DFT results

HSE06 gives a B–Ti defect pair (B(Mg)–Ti(Mg)) in rock-salt magnesium oxide (charge -1, spin 1, about Cs symmetry, nucleus: Mg with 6 O at 1.96 to 2.14 Å, 6.64 Å from the atom with the most spin) (remark: the isotropic part lacks core polarization) a principal ²⁵Mg hyperfine value (smallest in size) of -1.19 MHz, a principal ²⁵Mg hyperfine value (middle in size) of -1.20 MHz and a principal ²⁵Mg hyperfine value (largest in size) of -1.51 MHz. HSE06 gives a Mg–Zr defect pair (Mg(Hf)–Zr(Hf)) in monoclinic hafnium oxide (space group P21/c) (charge -1, spin 1/2, about C1 symmetry, nucleus: Mg with 6 O at 2.02 to 2.24 Å, part of the defect, 2.17 Å from the atom with the most spin) (remark: this charge is never the stable one; the isotropic part lacks core polarization) a principal ²⁵Mg hyperfine value (smallest in size) of 1.46 MHz, a principal ²⁵Mg hyperfine value (middle in size) of 2.20 MHz and a principal ²⁵Mg hyperfine value (largest in size) of 2.22 MHz.